Computed values

| crystal | space group | method | result |
|---|---|---|---|
| Li4 O18 | P2_1/c | r2SCAN meta-GGA | electron mass (at 3° from a) 4.7 m_e; electron mass (along b) 16 m_e; electron mass (at 3° from the normal to the ab plane) 37 m_e |
| Au2 Cs3 F1 | Cmcm | r2SCAN meta-GGA | electron mass (along a) 0.37 m_e; electron mass (along c) 0.84 m_e; electron mass (along b) 3.2 m_e |
| Cu2 O4 Sr1 | I4_1/a | r2SCAN meta-GGA | electron mass (in the ab plane) 4.8 m_e; electron mass (along c) 6.6 m_e |
| C12H9ClN4OS | P-1 | r2SCAN+rVV10 | electron mass (at 9° from [101]) 1.7 m_e; electron mass (at 16° from [1−10]) 4.2 m_e; electron mass (at 18° from [11−1]) 26 m_e |